Computed values

We ran HSE06 on r2SCAN geometries on an O atom (bonded to 2 Ga and 1 Zn; 2.55 Å from the defect) at an O vacancy (charge +2; the missing O was bonded to 1 Ga and 2 Zn; nearest metals Zn at 2.3 Å, Ga at 2.3 Å, Ga at 3.0 Å, Zn at 3.2 Å and Ga at 3.8 Å) in low-density amorphous structure of InGaZnO4 at 5.53 grams per cubic centimetre (remark: such values missed their lab check; a learned potential made the glass; includes a lasting rearrangement of the glass; the sign means little, as η is near 1) and found that its quadrupole coupling C_Q of ¹⁷O is 4.67 MHz.